Within transition-state theory on optB88-vdW//r²SCAN+rVV10, bis(diethylamino)silane adsorbed on a full inhibitor layer of aniline (bound by aniline → C6H6N* + ½ H2; 5.4 per nm²) on clean (111) surface of copper (slab cell with a surface area of 1.48 nm²) (remark: not checked against measurements; with estimated vibrations) is found to have a log10 of the molecular desorption rate constant in s⁻¹ at 150 °C of 11.1 and a log10 of the molecular desorption rate constant in s⁻¹ at 250 °C of 12.6.
The reaction O-H* + Hf(NMe2)4 → O-Hf(NMe2)3* + HNMe2 (Hf(NMe2)4 = tetrakis(dimethylamido)hafnium) at a full inhibitor layer of hexanethiol (bound by HexSH + OH* → C6H13S* + H2O; 4.2 per nm²), less one molecule per cell, on OH-terminated amorphous HfO2 (6.7 OH nm⁻²) (lateral cell area 1.19 nm², under 10 Pa of gas) was studied in transition-state theory on optB88-vdW//r²SCAN+rVV10 (remark: not checked against measurements; from a constrained structure, not a true saddle; one patch of a glass that a learned potential made; the separated products may be too high; the top may be a constrained point on the way into the layer; with estimated vibrations), where its log10(net TOF / s⁻¹) at 150 °C, without competing reactions equals -9.8 and its log10(net TOF / s⁻¹) at 250 °C, without competing reactions equals -9.0.
The reaction [CH2O3S]H* + RuO4 → [CH2O3S]ORuO2(OH)* at a full inhibitor layer of methanesulfonic acid (bound by MeSO3H → CH3SO3* + ½ H2; 5.7 per nm²) on clean (0001) surface of ruthenium (lateral cell area 1.57 nm², under 10 Pa of gas) was studied in transition-state theory on r²SCAN+rVV10 (remark: not checked against measurements; each molecule is taken to wait as the bound ion; the adsorbed precursor is ionized, so this holds only at about one per cell; with estimated vibrations), where its log10 of the prefactor of the reaction from the adsorbed state in s⁻¹ at 250 °C equals 10.9 and its lg(k/s⁻¹) for the reaction starting from the adsorbed state, 250 °C equals -1.3.
Within transition-state theory on ωB97M-V//r²SCAN+rVV10, the reaction O-[C3H9Si]* + Ru(EtCp)(NC4H4) → O-Ru(NC4H4)* + [C3H9Si]EtCp (Ru(EtCp)(NC4H4) = (ethylcyclopentadienyl)(pyrrolyl)ruthenium) at a full inhibitor layer of (dimethylamino)trimethylsilane (bound by SiMe3(NMe2) + H* → SiC3H9* + C2H7N; 2.8 per nm²) on amorphous SiO2 with 4.1 OH per nm² (1.45 nm² cell, gas at 10 Pa) (remark: not checked against measurements; from a constrained structure, not a true saddle; one patch of a glass that a learned potential made; the slab has a lower form; with estimated vibrations) is found to have a lg(k/s⁻¹) for the reaction starting from the adsorbed state, 250 °C of -33.1.